Simulation summary

Calculations on CaZrF6 (Cmme) with r2SCAN meta-GGA yield a density-of-states mass of conduction electrons of 12 m_0, an effective density of states in the conduction band at room temperature of 1e+21 cm^-3, an energy difference between the first and second conduction bands of 0.06 eV, a mh of 3.3 m_0, a hole DOS effective mass of 3.6 m_0 and an effective density of states for holes at room temperature of 1.7e+20 cm^-3.

With r2SCAN meta-GGA, we obtain for Au1 O6 Sc1 Sr2 (No. 225) a density-of-states mass of conduction electrons of 4.8 m_0, an effective density of states in the conduction band at room temperature of 2.6e+20 cm^-3, an energy difference between the first and second conduction bands of 0.00 eV, a mh of 2.8 m_0, a hole DOS effective mass of 12 m_0 and an effective density of states for holes at room temperature of 1e+21 cm^-3.

Calculations on DyHoCBr2 (P3m1) with r2SCAN+rVV10 yield a density-of-states mass of conduction electrons of 1.5 m_0, an effective density of states in the conduction band at room temperature of 4.8e+19 cm^-3, an energy difference between the first and second conduction bands of 3.43 eV, a mh of 1.6 m_0, a hole DOS effective mass of 5.5 m_0 and an effective density of states for holes at room temperature of 3.2e+20 cm^-3.

Calculations on Cl4 Os1 (No. 65) with r2SCAN+rVV10 yield a density-of-states mass of conduction electrons of 4.3 m_0, an effective density of states in the conduction band at room temperature of 2.2e+20 cm^-3, an energy separation to the next conduction band of the same spin of 0.05 eV, a mh of 1.8 m_0, a hole DOS effective mass of 7.2 m_0 and an effective density of states for holes at room temperature of 4.8e+20 cm^-3.